As measured, La2CuO4 (Cmce) has a shear modulus of 63 GPa (ceramic, corrected to zero porosity) and a Young's modulus of 161.1 GPa (ceramic, corrected to zero porosity).
Task: estimate the r2SCAN+U result for orthorhombic lanthanum cuprate.
Answer: elastic shear modulus 65 GPa and Young's modulus (Y) 169 GPa

Q: What does DFT (r2SCAN) give for Ti2NbSi in Cmcm?
A: The elastic shear modulus is 77 GPa and the Young's modulus (Y) is 198 GPa.